Crystal  Symmetry  Theory  Remark  Formation energy per atom [eV per atom]
Ca2ScO3F  P4/nmm  HSE06 hybrid DFT  -  -3.40
HfZrGeO6  I4mm  r2SCAN meta-GGA  -  -2.83
Ni2Cu3  P-3m1  MS1  doubtful: it includes the strain energy of another functional's geometry  0.33
PdNi6Au3Sn2  P-3m1  r2SCAN meta-GGA  -  -0.03
Dy4SiSe3  I4/mmm  PET-OMat-S (machine-learned potential)  -  -1.58
SrIn2As2  R-3m  HSE06 hybrid DFT  doubtful: it includes the strain energy of another functional's geometry  -0.75
BaPt3B  P4mm  RPA@r2SCAN  -  -0.49
MgPd4Au4  I4/mmm  SCAN  doubtful: it includes the strain energy of another functional's geometry  -0.34